Calculated properties

Compound	Space group	Functional	Formation energy [eV per atom]
HoSb2O4Cl	P4/mmm	r2SCAN	-2.27